We ran transition-state theory with Eckart tunneling on PBE0-D3(BJ)//ωB97X-D3(BJ) on the gas-phase abstraction Al(CH3CH(CH3)O)(CH3)2 + OH → Al(CH3CH(CH3)O)(CH2)(CH3) + H2O (remark: in ωB97M-V at 300 °C it's limited by collisions, so only an upper bound; overstated, as the saddle lies below the reactants; the pair may be trapped as a complex) and found that its log10(k_∞/cm³ molecule⁻¹ s⁻¹) at 100 °C is -9.2, its log10(k_∞/cm³ molecule⁻¹ s⁻¹) at 200 °C is -9.2, its log10(k_∞/cm³ molecule⁻¹ s⁻¹) at 300 °C is -9.1 and its log10(k_∞/cm³ molecule⁻¹ s⁻¹) at 400 °C is -9.1. When the sublimation of 1/2 mol of solid W2Cl10 to give 1 mol of gaseous WCl5 (molecular solid, space group P-1, 1 formula unit in the primitive cell, assumed isostructural with the molybdenum analog) is calculated with rev-vdW-DF2 (remark: this method missed its lab check on differences between like compounds; probably too high, as the crystal has no thermal expansion or disorder; the crystal's vibrations may need more k-points; the crystal's electronic state is unsure), the solid-to-vapor entropy change at 1 bar and 298 K is 199 J/(mol K).